* CoNbS4, sheet: DFT-PBEsol calculated band gap 0.00 eV